DFT-PBE predicts that the HfZrO4(010) surface [Pmmn] (7.2 Å thick layer) has an E_surf of 0.91 J/m^2.
DFT-PBEsol gives the (001) surface of MoGe [P213] (10.0 Å film) (remark: doubtful: it includes the strain energy of another functional's geometry) an E_surf of 1.96 J/m^2.
PET-MAD-S 1.6 (machine-learned potential) gives the SnGe4Se2Te3(010) surface [Cm] (4.1 Å thick layer) an E_surf of 0.22 J/m^2.
MACE-MPA-0 (machine-learned potential) predicts that the YNi2B2C(100) surface [I4/mmm] (3.5 Å thick layer) has an E_surf of 1.93 J/m^2.
DFT-PBEsol predicts that the monoclinic In2Ge2O7(110) surface (16.0 Å thick layer) (remark: doubtful: it includes the strain energy of another functional's geometry) has an E_surf of 1.04 J/m^2.
SevenNet-0+D3(BJ) (machine-learned potential) gives the (100) surface of α-cristobalite SiO2 [P41212] (7.6 Å film) an E_surf of 0.79 J/m^2. Measurements on SiO2 (amorphous) find a mean surface energy of 0.27 J/m² (surface enthalpy).
RPBE predicts that the fcc Co(111) surface (10.0 Å thick layer) (remark: doubtful: it includes the strain energy of another functional's geometry) has an E_surf of 2.26 J/m^2. In experiments on Co (Fm-3m), the mean surface energy is 2.282 J/m² (high temperature, near melting point).
revPBE predicts that the (11-20) surface of w-BN [P63mc] (7.7 Å film) (remark: doubtful: it includes the strain energy of another functional's geometry) has an E_surf of 1.97 J/m^2.
DFT-PBEsol gives the CoPdNi(110) surface [I4mm] (3.7 Å thick layer) an E_surf of 2.26 J/m^2.
r²SCAN+D3(BJ) gives the BaSeS3(001) surface [P21/m] (6.8 Å thick layer) (remark: doubtful: it includes the strain energy of another functional's geometry) an E_surf of 0.30 J/m^2.
RPBE predicts that the B1 ScSb(001) surface (17.7 Å thick layer) (remark: doubtful: it includes the strain energy of another functional's geometry) has an E_surf of 0.40 J/m^2.
DFT-PBE gives the rutile WO2(001) surface [P42/mnm] (4.1 Å thick layer) an E_surf of 1.73 J/m^2.
DFT (LDA) predicts that the rutile SnO2(001) surface [P42/mnm] (8.0 Å thick layer) has an E_surf of 2.30 J/m^2.
PET-MAD-S 1.6 (machine-learned potential) gives the wurtzite HgS(10-10) surface (14.7 Å thick layer) an E_surf of 0.21 J/m^2.
DFT-PBEsol predicts that the LiMgN(001) surface [Pnma] (5.0 Å thick layer) has an E_surf of 1.87 J/m^2.
DFT-PBE gives the (11-20) surface of In2AlSbAs2 [P3m1] (6.6 Å film) an E_surf of 0.43 J/m^2.
DFT-PBE gives the NaCl-type BaS(110) surface (20.2 Å thick layer) (remark: doubtful: it includes the strain energy of another functional's geometry) an E_surf of 0.66 J/m^2.
DFT-PBEsol gives the Sc2InAlN4(010) surface [C2/m] (7.9 Å thick layer) (remark: doubtful: it includes the strain energy of another functional's geometry) an E_surf of 2.45 J/m^2.
DFT-r2SCAN predicts that the Mg3Zn3SSe5(010) surface [Cm] (18.5 Å thick layer) (remark: doubtful: it includes the strain energy of another functional's geometry) has an E_surf of 0.45 J/m^2.
RPBE gives the IrTe2(010) surface [C2/m] (6.0 Å thick layer) (remark: doubtful: it includes the strain energy of another functional's geometry) an E_surf of 0.74 J/m^2.
DFT-r2SCAN gives the TiAlN2(11-20) surface [P3m1] (9.5 Å thick layer) (remark: doubtful: it includes the strain energy of another functional's geometry) an E_surf of 1.74 J/m^2.
PET-OMat-S (machine-learned potential) gives the ZnIn2(101) surface [I4/mcm] (8.7 Å thick layer) an E_surf of 0.39 J/m^2.
DFT-PBE predicts that the HfTi2N3(001) surface [Immm] (9.3 Å thick layer) has an E_surf of 2.57 J/m^2.
DFT-PBE gives the rhombohedral GeSe(11-20) surface [R3m] (15.7 Å thick layer) (remark: doubtful: it includes the strain energy of another functional's geometry) an E_surf of 0.31 J/m^2.
DFT (LDA) predicts that the Zn2Ti3O8(0001) surface [R-3m] (14.1 Å thick layer) (remark: doubtful: it includes the strain energy of another functional's geometry) has an E_surf of 0.43 J/m^2.
DFT (LDA) predicts that the RbAlO2(100) surface [Pna21] (8.5 Å thick layer) (remark: doubtful: it includes the strain energy of another functional's geometry) has an E_surf of 0.72 J/m^2.
DFT-PBE gives the GaAlO3(11-20) surface [R3c] (9.9 Å thick layer) an E_surf of 1.56 J/m^2.
r²SCAN+D3(BJ) predicts that the chalcopyrite CuGaSe2(110) surface (8.0 Å thick layer) has an E_surf of 0.59 J/m^2.
DFT-PBE gives the ZrSiTe(100) surface [P4/nmm] (20.4 Å thick layer) (remark: doubtful: it includes the strain energy of another functional's geometry) an E_surf of 1.34 J/m^2.
CHGNet 0.3.0 (machine-learned potential) predicts that the (110) surface of MnPtSb [F-43m] (4.4 Å film) has an E_surf of 0.55 J/m^2.
DFT-r2SCAN gives the D0a MoNi3(100) surface (8.5 Å thick layer) (remark: doubtful: it includes the strain energy of another functional's geometry) an E_surf of 2.48 J/m^2.
DFT (LDA) predicts that the cubic InP(110) surface [F-43m] (10.5 Å thick layer) (remark: doubtful: it includes the strain energy of another functional's geometry) has an E_surf of 0.77 J/m^2. Experimentally, it has a surface energy of 0.86 J/m² ((110) face, fracture surface energy).